Computed values

GGA-PBEsol predicts that Al3InGa2As2P4 in C2 has a low-frequency dielectric constant of 12.4. HSE predicts that tetragonal YAuCu in No. 107 has a mean density of states in a window of roughly ±0.2 eV centred on EF of 0.309 states/eV per atom, a ⟨vF⟩ of 6.978 10⁵ m/s, a Voigt–Reuss–Hill shear modulus of 29.42 GPa, a Hill-averaged Young's modulus of 79.62 GPa, a C11 of 115.7 GPa and a C12 of 64.92 GPa. GGA-PBEsol gives tetragonal K₂ScF₅ in No. 123 a lowest Γ-point phonon frequency excluding acoustic modes (imaginary reported as negative) of -62.05 cm⁻¹, a one-third of the trace of the high-frequency dielectric tensor of 1.969, a direction-averaged n(0) of 1.403 and an extraordinary minus ordinary refractive index of 0.019. GGA-PBEsol gives cubic Cr₆PdPtN₂ in No. 225 (sheared by +4.5% between the [001] and [110] axes) (remark: doubtful) a DOS spin polarization near EF of 5.28 % and a tangential stress of 6.100 GPa. MACE-MPA-0+D3(BJ) (machine-learned potential) gives In3Ga2P3As2 in Imm2 (-1% biaxial strain in the (001) plane) (remark: without LO-TO splitting) a highest Γ-point phonon frequency of 348 cm⁻¹. CHGNet 0.3.0 (machine-learned potential) gives BeZn2Te3 in P3m1 (at 1 GPa) a lowest Γ-point phonon frequency excluding acoustic modes (imaginary reported as negative) of 24.40 cm⁻¹. GGA-PBEsol predicts that tetragonal W₂RuNi in No. 123 (remark: without LO-TO splitting) has a highest Γ-point phonon frequency of 241 cm⁻¹. GGA-PBEsol predicts that La6InPb3 in Pmm2 (remark: doubtful) has a b-axis lattice constant of 8.777 Å and a lattice parameter c of 7.357 Å.